Computed values

rev-vdW-DF2 gives solid Sn(tBu)2(OAc)2 (crystal of discrete molecules packed in P21/c, 4 f.u. in the primitive cell) (remark: this method missed its lab check on differences between like compounds) a change in zero-point vibrational energy (ZPVE) upon sublimation of -4.8 kJ mol⁻¹.